Relaxed structures from a DFT study of Ru(Me-amd)2(CO)2 adsorbed on Ru(0001) precovered with 3.8 NH per nm²

They can include metastable forms and reference structures, such as a clean host or a free molecule. Learned potentials proposed many of the starting structures, and made any amorphous part.

A slab (C10H24N10O2Ru101), relaxed in rev-vdW-DF2 with the first 50 atoms held:
147
Lattice="13.5531 0 0 -6.7765 11.7373 0 0 0 27.5" pbc="T T F"
Ru 0 1.565 6
Ru 2.711 1.565 6
Ru 5.421 1.565 6
Ru 8.132 1.565 6
Ru 10.842 1.565 6
Ru -1.355 3.912 6
Ru 1.355 3.912 6
Ru 4.066 3.912 6
Ru 6.777 3.912 6
Ru 9.487 3.912 6
Ru -2.711 6.26 6
Ru 0 6.26 6
Ru 2.711 6.26 6
Ru 5.421 6.26 6
Ru 8.132 6.26 6
Ru -4.066 8.607 6
Ru -1.355 8.607 6
Ru 1.355 8.607 6
Ru 4.066 8.607 6
Ru 6.776 8.607 6
Ru -5.421 10.955 6
Ru -2.711 10.955 6
Ru 0 10.955 6
Ru 2.711 10.955 6
Ru 5.421 10.955 6
Ru 1.355 0.782 8.138
Ru 4.066 0.782 8.138
Ru 6.777 0.782 8.138
Ru 9.487 0.782 8.138
Ru 12.198 0.782 8.138
Ru 0 3.13 8.138
Ru 2.711 3.13 8.138
Ru 5.421 3.13 8.138
Ru 8.132 3.13 8.138
Ru 10.843 3.13 8.138
Ru -1.355 5.477 8.138
Ru 1.355 5.477 8.138
Ru 4.066 5.477 8.138
Ru 6.777 5.477 8.138
Ru 9.487 5.477 8.138
Ru -2.711 7.825 8.138
Ru 0 7.825 8.138
Ru 2.711 7.825 8.138
Ru 5.421 7.825 8.138
Ru 8.132 7.825 8.138
Ru -4.066 10.172 8.138
Ru -1.355 10.172 8.138
Ru 1.355 10.172 8.138
Ru 4.066 10.172 8.138
Ru 6.777 10.172 8.138
Ru 4.07 3.918 10.248
Ru -2.71 10.949 10.244
Ru -0.006 1.567 10.257
Ru 2.714 1.573 10.268
Ru 5.425 1.566 10.289
Ru 8.136 1.565 10.279
Ru 10.85 1.552 10.293
Ru -1.357 3.927 10.269
Ru 1.365 3.921 10.289
Ru 6.768 3.903 10.26
Ru 9.495 3.914 10.257
Ru -2.715 6.241 10.255
Ru 5.4 6.247 10.296
Ru -0.004 6.25 10.276
Ru 2.723 6.253 10.255
Ru 8.136 6.266 10.261
Ru -4.067 8.608 10.253
Ru -1.351 8.628 10.29
Ru 1.368 8.607 10.296
Ru 4.067 8.607 10.285
Ru 6.787 8.611 10.252
Ru -5.435 10.943 10.293
Ru -0.004 10.954 10.258
Ru 2.704 10.959 10.275
Ru 5.425 10.961 10.258
Ru 1.348 0.828 12.321
Ru 0.05 3.145 12.329
Ru 6.789 5.462 12.313
Ru -2.708 7.817 12.325
Ru -0.019 7.843 12.321
Ru 4.029 0.785 12.386
Ru 6.785 0.832 12.395
Ru 12.223 0.763 12.371
Ru 9.495 0.868 12.437
Ru 2.663 3.049 12.412
Ru 5.467 3.086 12.386
Ru 8.12 3.138 12.373
Ru 10.91 3.087 12.382
Ru -1.328 5.449 12.419
Ru 1.257 5.451 12.412
Ru 9.447 5.468 12.398
Ru 5.42 7.771 12.386
Ru 8.148 7.816 12.357
Ru 2.719 7.903 12.415
Ru 1.43 10.132 12.413
Ru -4.077 10.17 12.364
Ru 3.985 10.151 12.405
Ru 4.075 5.507 12.487
Ru -1.372 10.146 12.466
Ru 6.813 10.131 12.477
N 4.08 3.823 13.617
N 2.605 6.323 13.629
N 5.37 10.945 13.628
N 0.074 10.96 13.62
N 6.805 8.478 13.668
N -2.793 10.962 13.663
C -2.798 6.012 13.88
O -2.623 7.197 14.348
C 9.559 1.938 14.426
N 10.779 2.745 14.446
N 8.514 2.99 14.436
H 4.032 3.781 14.642
H 0.049 10.938 14.646
H 2.574 6.331 14.655
H 6.834 8.407 14.692
H 5.368 10.852 14.651
H -2.812 10.969 14.689
H 12.267 1.28 14.881
H 6.75 1.893 14.898
H -0.797 2.975 15.076
Ru 9.828 4.551 15.077
C 11.922 2.272 15.22
H 6.69 3.642 15.216
H -0.398 5.525 15.219
C 7.335 2.753 15.274
H 10.223 0.101 15.352
H 8.48 0.358 15.436
C 9.45 0.866 15.493
C 8.639 5.869 15.628
O 7.857 6.614 16.068
C -0.843 5.766 16.202
H -0.952 6.862 16.242
H 11.669 2.221 16.293
H 7.611 2.569 16.321
N -2.117 5.105 16.337
H 9.566 1.306 16.501
H -0.138 5.447 16.986
N 9.854 3.837 17.149
C -2.574 4.518 17.425
H 7.941 4.222 17.96
H 8.531 2.562 18.206
C 8.844 3.619 18.163
H -0.829 4.51 18.677
C -1.92 4.585 18.776
H 9.199 3.901 19.166
H -2.137 5.542 19.276
H 11.295 3.768 19.424

A slab (C10H24N10O2Ru101), relaxed in rev-vdW-DF2 with the first 50 atoms held:
147
Lattice="13.5531 0 0 -6.7765 11.7373 0 0 0 27.5" pbc="T T F"
Ru 0 1.565 6
Ru 2.711 1.565 6
Ru 5.421 1.565 6
Ru 8.132 1.565 6
Ru 10.842 1.565 6
Ru -1.355 3.912 6
Ru 1.355 3.912 6
Ru 4.066 3.912 6
Ru 6.777 3.912 6
Ru 9.487 3.912 6
Ru -2.711 6.26 6
Ru 0 6.26 6
Ru 2.711 6.26 6
Ru 5.421 6.26 6
Ru 8.132 6.26 6
Ru -4.066 8.607 6
Ru -1.355 8.607 6
Ru 1.355 8.607 6
Ru 4.066 8.607 6
Ru 6.776 8.607 6
Ru -5.421 10.955 6
Ru -2.711 10.955 6
Ru 0 10.955 6
Ru 2.711 10.955 6
Ru 5.421 10.955 6
Ru 1.355 0.782 8.138
Ru 4.066 0.782 8.138
Ru 6.777 0.782 8.138
Ru 9.487 0.782 8.138
Ru 12.198 0.782 8.138
Ru 0 3.13 8.138
Ru 2.711 3.13 8.138
Ru 5.421 3.13 8.138
Ru 8.132 3.13 8.138
Ru 10.843 3.13 8.138
Ru -1.355 5.477 8.138
Ru 1.355 5.477 8.138
Ru 4.066 5.477 8.138
Ru 6.777 5.477 8.138
Ru 9.487 5.477 8.138
Ru -2.711 7.825 8.138
Ru 0 7.825 8.138
Ru 2.711 7.825 8.138
Ru 5.421 7.825 8.138
Ru 8.132 7.825 8.138
Ru -4.066 10.172 8.138
Ru -1.355 10.172 8.138
Ru 1.355 10.172 8.138
Ru 4.066 10.172 8.138
Ru 6.777 10.172 8.138
Ru 4.069 3.917 10.247
Ru 9.487 3.901 10.245
Ru -4.062 8.602 10.249
Ru -2.71 10.946 10.247
Ru -0.008 1.565 10.257
Ru 2.713 1.575 10.269
Ru 5.423 1.564 10.286
Ru 8.134 1.568 10.282
Ru 10.854 1.562 10.29
Ru -1.357 3.931 10.262
Ru 1.368 3.918 10.29
Ru 6.771 3.909 10.259
Ru -2.716 6.24 10.26
Ru 5.403 6.246 10.297
Ru 0.003 6.258 10.278
Ru 2.724 6.255 10.252
Ru 8.144 6.261 10.269
Ru -1.353 8.629 10.293
Ru 1.366 8.605 10.293
Ru 4.064 8.608 10.287
Ru 6.788 8.611 10.253
Ru -5.435 10.942 10.293
Ru -0.006 10.952 10.26
Ru 2.705 10.962 10.279
Ru 5.423 10.963 10.26
Ru 1.348 0.827 12.322
Ru 0.04 3.134 12.323
Ru -1.29 5.485 12.334
Ru 6.779 5.465 12.321
Ru -2.703 7.798 12.337
Ru -0.029 7.826 12.325
Ru 8.126 7.832 12.349
Ru 4.027 0.782 12.385
Ru 6.782 0.825 12.39
Ru 12.22 0.782 12.378
Ru 9.495 0.884 12.433
Ru 2.659 3.049 12.416
Ru 5.451 3.091 12.377
Ru 8.094 3.134 12.381
Ru 10.893 3.118 12.378
Ru 1.262 5.459 12.412
Ru 9.469 5.477 12.449
Ru 5.415 7.778 12.384
Ru 2.715 7.908 12.417
Ru 1.429 10.134 12.413
Ru -4.08 10.168 12.363
Ru 3.982 10.154 12.408
Ru 4.08 5.503 12.484
Ru -1.378 10.142 12.469
Ru 6.805 10.137 12.479
N 4.074 3.826 13.622
N 2.616 6.322 13.625
N 0.072 10.954 13.619
N 5.365 10.963 13.629
N 6.793 8.488 13.677
N -2.8 10.96 13.666
C -3.484 6.214 14.131
C 9.517 1.946 14.423
N 10.68 2.844 14.462
N 8.403 2.925 14.453
O -3.011 7.287 14.518
H 4.023 3.789 14.647
H 0.049 10.93 14.645
H 2.582 6.326 14.65
H 6.798 8.434 14.702
H 5.365 10.883 14.653
H -2.824 10.97 14.691
H 12.237 1.438 14.83
H 6.727 1.676 14.864
H -0.898 3.142 15.084
C 11.852 2.4 15.212
H 6.513 3.408 15.193
Ru 9.568 4.536 15.196
H -0.768 5.679 15.162
H 10.309 0.152 15.332
C 7.23 2.579 15.26
H 8.554 0.275 15.405
C 9.481 0.856 15.478
C 8.235 5.668 15.822
C -1.129 5.857 16.193
H 11.62 2.293 16.286
H 7.498 2.409 16.312
O 7.367 6.314 16.257
H -1.239 6.947 16.308
N -2.379 5.168 16.403
H 9.559 1.286 16.493
H -0.349 5.499 16.885
N 9.733 3.742 17.205
C 10.824 4.479 17.473
H 8.52 2.308 18.179
C 8.792 3.375 18.24
H 7.858 3.959 18.159
H -0.941 4.664 18.652
C -2.017 4.504 18.794
H 9.202 3.556 19.246
H 11.398 3.56 19.337
H -2.39 5.325 19.427

A slab (C10H24N10O2Ru101), relaxed in rev-vdW-DF2 with the first 50 atoms held:
147
Lattice="13.5531 0 0 -6.7765 11.7373 0 0 0 27.5" pbc="T T F"
Ru 0 1.565 6
Ru 2.711 1.565 6
Ru 5.421 1.565 6
Ru 8.132 1.565 6
Ru 10.842 1.565 6
Ru -1.355 3.912 6
Ru 1.355 3.912 6
Ru 4.066 3.912 6
Ru 6.777 3.912 6
Ru 9.487 3.912 6
Ru -2.711 6.26 6
Ru 0 6.26 6
Ru 2.711 6.26 6
Ru 5.421 6.26 6
Ru 8.132 6.26 6
Ru -4.066 8.607 6
Ru -1.355 8.607 6
Ru 1.355 8.607 6
Ru 4.066 8.607 6
Ru 6.776 8.607 6
Ru -5.421 10.955 6
Ru -2.711 10.955 6
Ru 0 10.955 6
Ru 2.711 10.955 6
Ru 5.421 10.955 6
Ru 1.355 0.782 8.138
Ru 4.066 0.782 8.138
Ru 6.777 0.782 8.138
Ru 9.487 0.782 8.138
Ru 12.198 0.782 8.138
Ru 0 3.13 8.138
Ru 2.711 3.13 8.138
Ru 5.421 3.13 8.138
Ru 8.132 3.13 8.138
Ru 10.843 3.13 8.138
Ru -1.355 5.477 8.138
Ru 1.355 5.477 8.138
Ru 4.066 5.477 8.138
Ru 6.777 5.477 8.138
Ru 9.487 5.477 8.138
Ru -2.711 7.825 8.138
Ru 0 7.825 8.138
Ru 2.711 7.825 8.138
Ru 5.421 7.825 8.138
Ru 8.132 7.825 8.138
Ru -4.066 10.172 8.138
Ru -1.355 10.172 8.138
Ru 1.355 10.172 8.138
Ru 4.066 10.172 8.138
Ru 6.777 10.172 8.138
Ru 8.14 1.57 10.248
Ru 1.349 3.903 10.247
Ru 1.36 8.604 10.243
Ru 0.006 1.572 10.254
Ru 2.703 1.565 10.258
Ru 5.42 1.556 10.286
Ru 10.823 1.563 10.287
Ru -1.349 3.91 10.279
Ru 4.052 3.902 10.283
Ru 6.791 3.902 10.267
Ru 9.476 3.927 10.283
Ru -2.724 6.264 10.267
Ru -0.01 6.268 10.27
Ru 2.703 6.261 10.268
Ru 5.447 6.279 10.272
Ru 8.132 6.252 10.253
Ru -4.05 8.601 10.252
Ru -1.349 8.602 10.266
Ru 4.096 8.592 10.314
Ru 6.775 8.577 10.266
Ru 0.02 10.948 10.299
Ru -5.413 10.965 10.284
Ru -2.713 10.962 10.274
Ru 2.715 10.956 10.259
Ru 5.416 10.96 10.258
Ru 5.406 3.136 12.31
Ru 10.852 3.159 12.323
Ru -1.386 5.495 12.324
Ru 4.029 5.479 12.34
Ru -2.672 7.846 12.327
Ru -4.029 10.146 12.316
Ru -1.388 10.199 12.337
Ru 6.753 10.194 12.334
Ru 4.155 0.721 12.418
Ru 6.7 0.746 12.409
Ru 12.192 0.791 12.356
Ru 8.12 3.172 12.384
Ru 6.776 5.402 12.401
Ru 1.338 5.458 12.351
Ru 9.478 5.5 12.438
Ru -0.037 7.788 12.391
Ru 2.704 7.779 12.381
Ru 8.187 7.851 12.376
Ru 4.101 10.188 12.383
Ru 1.35 0.741 12.461
Ru 9.517 0.773 12.467
Ru 2.743 3.144 12.461
Ru -0.068 3.158 12.524
Ru 5.406 7.83 12.528
Ru 1.347 10.137 12.489
N 2.814 1.5 13.643
N 8.061 1.605 13.616
N -0.087 1.495 13.694
N 1.366 4.004 13.689
N 1.318 8.486 13.668
N 2.788 10.927 13.692
C 5.416 6.089 13.895
C 7.041 8.661 13.879
O 4.412 5.58 14.474
O 7.008 9.779 14.467
H 8.028 1.54 14.641
N 9.118 5.692 14.562
H -0.085 1.47 14.721
H 2.807 1.506 14.669
H 1.395 4.007 14.715
Ru 7.153 6.804 14.722
H 1.333 8.467 14.694
H 2.782 10.903 14.719
H 8.584 3.687 14.884
H -1.821 5.882 15.147
H 10.304 4.031 15.177
H 6.331 3.641 15.298
C 9.278 4.423 15.304
C -3.793 6.719 15.301
H -1.853 7.636 15.407
H 4.097 8.412 15.568
C -2.345 6.689 15.679
N 8.884 7.576 15.701
H -4.026 9.568 15.679
H 5.4 9.542 16.005
N 5.9 7.524 16.218
C 6.314 4.03 16.334
N 6.586 5.454 16.311
C 4.927 8.591 16.28
H 9.064 4.572 16.378
C -4.359 8.801 16.402
H 5.321 3.794 16.745
C 5.715 6.335 16.798
H -2.238 6.541 16.768
H 7.076 3.48 16.911
H -5.268 9.168 16.894
H -3.567 8.649 17.152
H 3.684 5.856 17.262
H 4.512 8.681 17.297
C 4.634 6.039 17.791
H 4.878 5.155 18.391
H 4.484 6.888 18.47

A slab (C10H24N10O2Ru101), relaxed in rev-vdW-DF2 with the first 50 atoms held:
147
Lattice="13.5531 0 0 -6.7765 11.7373 0 0 0 27.5" pbc="T T F"
Ru 0 1.565 6
Ru 2.711 1.565 6
Ru 5.421 1.565 6
Ru 8.132 1.565 6
Ru 10.842 1.565 6
Ru -1.355 3.912 6
Ru 1.355 3.912 6
Ru 4.066 3.912 6
Ru 6.777 3.912 6
Ru 9.487 3.912 6
Ru -2.711 6.26 6
Ru 0 6.26 6
Ru 2.711 6.26 6
Ru 5.421 6.26 6
Ru 8.132 6.26 6
Ru -4.066 8.607 6
Ru -1.355 8.607 6
Ru 1.355 8.607 6
Ru 4.066 8.607 6
Ru 6.776 8.607 6
Ru -5.421 10.955 6
Ru -2.711 10.955 6
Ru 0 10.955 6
Ru 2.711 10.955 6
Ru 5.421 10.955 6
Ru 1.355 0.782 8.138
Ru 4.066 0.782 8.138
Ru 6.777 0.782 8.138
Ru 9.487 0.782 8.138
Ru 12.198 0.782 8.138
Ru 0 3.13 8.138
Ru 2.711 3.13 8.138
Ru 5.421 3.13 8.138
Ru 8.132 3.13 8.138
Ru 10.843 3.13 8.138
Ru -1.355 5.477 8.138
Ru 1.355 5.477 8.138
Ru 4.066 5.477 8.138
Ru 6.777 5.477 8.138
Ru 9.487 5.477 8.138
Ru -2.711 7.825 8.138
Ru 0 7.825 8.138
Ru 2.711 7.825 8.138
Ru 5.421 7.825 8.138
Ru 8.132 7.825 8.138
Ru -4.066 10.172 8.138
Ru -1.355 10.172 8.138
Ru 1.355 10.172 8.138
Ru 4.066 10.172 8.138
Ru 6.777 10.172 8.138
Ru 9.49 3.899 10.243
Ru 0.001 1.559 10.262
Ru 2.697 1.571 10.278
Ru 5.436 1.573 10.286
Ru 8.129 1.565 10.287
Ru 10.846 1.566 10.282
Ru -1.36 3.931 10.263
Ru 1.365 3.915 10.284
Ru 4.071 3.92 10.253
Ru 6.773 3.909 10.26
Ru -2.714 6.246 10.266
Ru 5.401 6.248 10.294
Ru 0.001 6.255 10.277
Ru 2.72 6.257 10.251
Ru 8.147 6.256 10.262
Ru -4.059 8.605 10.257
Ru -1.354 8.625 10.282
Ru 1.366 8.61 10.299
Ru 4.056 8.607 10.274
Ru 6.786 8.619 10.266
Ru -5.428 10.944 10.262
Ru -2.708 10.937 10.281
Ru -0.001 10.958 10.255
Ru 2.703 10.96 10.278
Ru 5.431 10.957 10.275
Ru 4.06 0.781 12.31
Ru 0.033 3.128 12.322
Ru -1.293 5.473 12.336
Ru 6.777 5.475 12.319
Ru -0.023 7.809 12.32
Ru 8.11 7.797 12.349
Ru 6.757 0.819 12.392
Ru 12.189 0.784 12.373
Ru 1.377 0.863 12.406
Ru 9.497 0.882 12.432
Ru 2.648 3.061 12.412
Ru 5.454 3.103 12.378
Ru 8.096 3.129 12.375
Ru 10.894 3.119 12.382
Ru 1.263 5.459 12.41
Ru 9.472 5.477 12.444
Ru -2.703 7.844 12.353
Ru 5.423 7.791 12.368
Ru 2.711 7.906 12.418
Ru -1.435 10.124 12.403
Ru 1.422 10.132 12.418
Ru -3.987 10.163 12.396
Ru 3.978 10.156 12.404
Ru 4.078 5.499 12.478
Ru 6.78 10.138 12.559
N 4.068 3.821 13.623
N 2.616 6.32 13.624
N -0.022 10.921 13.581
N -5.277 11.035 13.645
N 6.779 8.431 13.698
N 5.293 10.989 13.661
C -3.503 6.225 14.127
C 9.509 1.946 14.423
N 8.395 2.925 14.448
N 10.672 2.843 14.466
O -3.046 7.297 14.531
H 4.015 3.795 14.648
H 2.585 6.319 14.65
H -0.058 10.866 14.606
H 6.794 8.363 14.723
H 5.288 10.937 14.688
H -5.223 11.049 14.669
H 12.238 1.45 14.843
H 6.724 1.67 14.864
H -0.915 3.157 15.103
C 11.841 2.407 15.225
H 6.498 3.405 15.173
Ru 9.556 4.538 15.191
H -0.799 5.719 15.153
H 10.287 0.15 15.343
C 7.22 2.58 15.252
H 8.532 0.28 15.4
C 9.461 0.857 15.48
C 8.22 5.666 15.816
C -1.151 5.882 16.189
H 11.6 2.298 16.297
H 7.482 2.424 16.308
O 7.353 6.31 16.256
H -1.265 6.97 16.319
N -2.397 5.183 16.398
H 9.533 1.29 16.495
H -0.364 5.517 16.868
N 9.722 3.753 17.205
C 10.803 4.504 17.473
H 8.479 2.331 18.156
C 8.782 3.387 18.242
H 7.864 4.001 18.192
H -1.008 4.852 18.686
C -2.057 4.556 18.804
H 9.214 3.525 19.246
H 11.463 3.581 19.307
H -2.536 5.298 19.463

A slab (C10H24N10O2Ru101), relaxed in rev-vdW-DF2 with the first 50 atoms held:
147
Lattice="13.5531 0 0 -6.7765 11.7373 0 0 0 27.5" pbc="T T F"
Ru 0 1.565 6
Ru 2.711 1.565 6
Ru 5.421 1.565 6
Ru 8.132 1.565 6
Ru 10.842 1.565 6
Ru -1.355 3.912 6
Ru 1.355 3.912 6
Ru 4.066 3.912 6
Ru 6.777 3.912 6
Ru 9.487 3.912 6
Ru -2.711 6.26 6
Ru 0 6.26 6
Ru 2.711 6.26 6
Ru 5.421 6.26 6
Ru 8.132 6.26 6
Ru -4.066 8.607 6
Ru -1.355 8.607 6
Ru 1.355 8.607 6
Ru 4.066 8.607 6
Ru 6.776 8.607 6
Ru -5.421 10.955 6
Ru -2.711 10.955 6
Ru 0 10.955 6
Ru 2.711 10.955 6
Ru 5.421 10.955 6
Ru 1.355 0.782 8.138
Ru 4.066 0.782 8.138
Ru 6.777 0.782 8.138
Ru 9.487 0.782 8.138
Ru 12.198 0.782 8.138
Ru 0 3.13 8.138
Ru 2.711 3.13 8.138
Ru 5.421 3.13 8.138
Ru 8.132 3.13 8.138
Ru 10.843 3.13 8.138
Ru -1.355 5.477 8.138
Ru 1.355 5.477 8.138
Ru 4.066 5.477 8.138
Ru 6.777 5.477 8.138
Ru 9.487 5.477 8.138
Ru -2.711 7.825 8.138
Ru 0 7.825 8.138
Ru 2.711 7.825 8.138
Ru 5.421 7.825 8.138
Ru 8.132 7.825 8.138
Ru -4.066 10.172 8.138
Ru -1.355 10.172 8.138
Ru 1.355 10.172 8.138
Ru 4.066 10.172 8.138
Ru 6.777 10.172 8.138
Ru 2.713 1.562 10.248
Ru -0.001 6.262 10.246
Ru -0.001 10.955 10.226
Ru 5.424 10.959 10.229
Ru -0.001 1.543 10.294
Ru 5.425 1.542 10.294
Ru 8.119 1.554 10.28
Ru 10.861 1.561 10.283
Ru -1.36 3.927 10.272
Ru 1.367 3.921 10.294
Ru 4.058 3.916 10.281
Ru 6.786 3.936 10.282
Ru 9.494 3.919 10.27
Ru -2.71 6.244 10.298
Ru 2.711 6.242 10.293
Ru 8.13 6.245 10.251
Ru 5.432 6.252 10.26
Ru -4.075 8.601 10.262
Ru -1.334 8.62 10.292
Ru 1.342 8.62 10.289
Ru 4.077 8.624 10.278
Ru 6.78 8.611 10.299
Ru 2.711 10.95 10.302
Ru -5.435 10.952 10.279
Ru -2.692 10.96 10.29
Ru 9.491 0.833 12.325
Ru -0.048 3.096 12.328
Ru 5.487 3.114 12.33
Ru 8.124 3.076 12.336
Ru 10.853 3.131 12.348
Ru -2.699 7.886 12.325
Ru 2.714 7.891 12.328
Ru -4.062 10.111 12.335
Ru 1.352 0.773 12.387
Ru 4.077 0.781 12.396
Ru 6.772 0.883 12.425
Ru 12.204 0.872 12.42
Ru 2.71 3.214 12.411
Ru -1.426 5.431 12.419
Ru 1.427 5.434 12.421
Ru 3.994 5.437 12.418
Ru 9.561 5.439 12.415
Ru 0.002 7.825 12.395
Ru 5.393 7.822 12.376
Ru 8.159 7.921 12.417
Ru -1.425 10.139 12.42
Ru 1.428 10.125 12.422
Ru 3.997 10.126 12.412
Ru 6.842 10.142 12.417
Ru 6.776 5.445 12.481
N 2.709 1.607 13.605
N 0 6.216 13.601
N 5.331 6.26 13.649
N 8.226 6.299 13.615
N 0.005 10.971 13.571
N 5.412 10.97 13.561
H 2.652 1.639 14.63
H -0.002 6.196 14.627
H 8.249 6.335 14.64
H 5.359 10.934 14.612
H -0.019 10.981 14.597
H 5.303 6.271 14.676
H 4.065 8.744 15.294
H 2.427 10.431 15.402
H 5.825 8.639 15.467
H -5.12 9.543 15.509
O 0.591 1.852 15.813
C 4.902 8.936 15.99
N 4.996 10.338 16.345
H -3.988 10.543 16.442
C 0.145 0.998 16.464
C -4.686 9.694 16.518
C 2.508 10.664 16.477
H 1.814 11.479 16.714
H -4.096 8.796 16.769
C 3.923 11.02 16.815
H 4.775 8.281 16.875
H 2.193 9.768 17.037
N -5.692 9.975 17.509
N 11.112 0.257 17.604
H 7.248 7.048 17.57
Ru 6.346 11.403 17.634
H 10.711 2.309 17.706
H 9.274 1.269 17.898
C 10.346 1.357 18.127
C 7.23 9.081 18.273
H 8.732 7.547 18.41
C 7.639 7.645 18.411
N 6.175 9.657 18.85
C 0.325 0.65 19.021
H 4.277 8.745 19.069
H 10.463 1.412 19.221
H 7.253 7.207 19.339
C 5.174 9.022 19.659
O 0.742 1.263 19.915
H 5.543 8.106 20.148
H 4.839 9.712 20.448

A slab (C10H24N10O2Ru101), relaxed in rev-vdW-DF2 with the first 50 atoms held:
147
Lattice="13.5531 0 0 -6.7765 11.7373 0 0 0 27.5" pbc="T T F"
Ru 0 1.565 6
Ru 2.711 1.565 6
Ru 5.421 1.565 6
Ru 8.132 1.565 6
Ru 10.842 1.565 6
Ru -1.355 3.912 6
Ru 1.355 3.912 6
Ru 4.066 3.912 6
Ru 6.777 3.912 6
Ru 9.487 3.912 6
Ru -2.711 6.26 6
Ru 0 6.26 6
Ru 2.711 6.26 6
Ru 5.421 6.26 6
Ru 8.132 6.26 6
Ru -4.066 8.607 6
Ru -1.355 8.607 6
Ru 1.355 8.607 6
Ru 4.066 8.607 6
Ru 6.776 8.607 6
Ru -5.421 10.955 6
Ru -2.711 10.955 6
Ru 0 10.955 6
Ru 2.711 10.955 6
Ru 5.421 10.955 6
Ru 1.355 0.782 8.138
Ru 4.066 0.782 8.138
Ru 6.777 0.782 8.138
Ru 9.487 0.782 8.138
Ru 12.198 0.782 8.138
Ru 0 3.13 8.138
Ru 2.711 3.13 8.138
Ru 5.421 3.13 8.138
Ru 8.132 3.13 8.138
Ru 10.843 3.13 8.138
Ru -1.355 5.477 8.138
Ru 1.355 5.477 8.138
Ru 4.066 5.477 8.138
Ru 6.777 5.477 8.138
Ru 9.487 5.477 8.138
Ru -2.711 7.825 8.138
Ru 0 7.825 8.138
Ru 2.711 7.825 8.138
Ru 5.421 7.825 8.138
Ru 8.132 7.825 8.138
Ru -4.066 10.172 8.138
Ru -1.355 10.172 8.138
Ru 1.355 10.172 8.138
Ru 4.066 10.172 8.138
Ru 6.777 10.172 8.138
Ru 6.779 3.896 10.246
Ru -4.054 8.62 10.249
Ru 0.007 1.581 10.3
Ru 2.719 1.58 10.282
Ru 5.436 1.582 10.291
Ru 8.139 1.56 10.28
Ru 10.83 1.561 10.271
Ru -1.357 3.906 10.258
Ru 1.354 3.909 10.273
Ru 4.073 3.911 10.269
Ru 9.484 3.891 10.28
Ru -0.007 6.242 10.272
Ru -2.696 6.274 10.283
Ru 2.709 6.255 10.277
Ru 5.431 6.26 10.273
Ru 8.13 6.268 10.273
Ru -1.361 8.592 10.257
Ru 1.362 8.608 10.273
Ru 4.065 8.617 10.262
Ru 6.778 8.613 10.265
Ru 2.692 10.941 10.285
Ru -5.417 10.952 10.266
Ru -2.73 10.95 10.284
Ru 0.01 10.964 10.261
Ru 5.416 10.953 10.267
Ru 4.092 0.78 12.326
Ru 12.188 0.796 12.315
Ru 9.49 5.48 12.307
Ru 5.46 7.802 12.315
Ru -1.371 10.208 12.279
Ru 1.36 0.816 12.389
Ru 6.781 0.764 12.402
Ru 9.48 0.792 12.413
Ru 8.206 3.118 12.38
Ru 10.771 3.105 12.382
Ru 1.35 5.537 12.396
Ru 4.078 5.533 12.377
Ru -1.389 5.582 12.409
Ru 6.81 5.584 12.402
Ru -2.663 7.782 12.396
Ru 0.017 7.812 12.37
Ru 2.733 7.807 12.382
Ru 8.088 7.772 12.395
Ru 1.293 10.1 12.386
Ru 4.148 10.177 12.445
Ru 6.753 10.184 12.376
Ru 0.004 3.104 12.482
Ru 2.697 3.101 12.496
Ru 5.436 3.124 12.452
Ru -4.052 10.205 12.476
N -1.463 3.961 13.601
N 6.892 3.967 13.604
N -4.045 8.524 13.62
N 1.339 3.978 13.681
N 4.087 3.964 13.652
N -5.477 11.021 13.651
N 0.442 8.95 14.167
H -1.346 10.184 14.266
C 4.652 10.1 14.41
N 6.967 0.84 14.53
N 2.622 8.088 14.501
N 9.322 0.683 14.595
H -1.456 4.007 14.627
H 6.893 4.037 14.629
H -4.119 8.486 14.643
H 4.879 0.625 14.655
H 11.401 0.976 14.744
H 1.335 3.994 14.707
H 4.082 4.011 14.679
H -5.607 10.952 14.667
H 4.526 7.28 14.833
Ru 2.663 10.227 14.802
C -0.716 9.498 14.889
C 1.427 8.487 15.073
O 5.6 9.963 15.136
C 8.096 0.976 15.198
H 10.431 2.401 15.188
H -1.389 8.698 15.238
C 5.709 1.026 15.263
C 10.488 1.302 15.265
C 3.543 7.295 15.325
H 5.494 2.095 15.429
H 3.181 6.254 15.389
H -0.389 10.132 15.729
H 0.431 6.932 16.133
H 5.702 0.498 16.231
H 10.582 0.998 16.318
H 3.671 7.719 16.333
C 0.962 7.873 16.372
C 8.124 1.552 16.593
H 8.582 2.555 16.55
C 2.936 10.302 16.635
H 0.275 8.523 16.923
H 7.127 1.662 17.024
H 1.799 7.643 17.036
H 8.73 0.947 17.278
O 3.136 10.332 17.789
